Simulation summary

| Compound | Space group | System | Theory | CBM effective mass [m_e] |
|---|---|---|---|---|
| GeSi3 | Cm | +1.5% uniaxial strain along [100], other dimensions held | PBEsol | 0.27 |
| ScPS4 | I-4 | - | optB88-vdW | 2.39 |